Simulation summary

According to HSE06 on r2SCAN+rVV10 geometries, a vertical heterostructure of one MoS2 monolayer on one polar α-In2Se3-type Al2Se3 monolayer (2×2 MoS2 on the tetrahedral side of a √3×√3 polar layer strained to match, 30° twist, P toward MoS2) (remark: not checked against measurements) has a conduction band edge of MoS2 relative to the vacuum below the polar layer of -6.161 eV.